Computed values

Crystal & Case & Functional & Remark & Segregation energy ΔE_seg from a bulk Rh substitutional site (negative if bound) [eV] \\
\hline
Ti at the Σ3 (112)[1-10] symmetric tilt grain boundary in fcc Rh & substituting for Rh 3.6 Å from the boundary plane, one solute atom per 0.71 nm² & r²SCAN & this method missed its lab check & 0.06 \\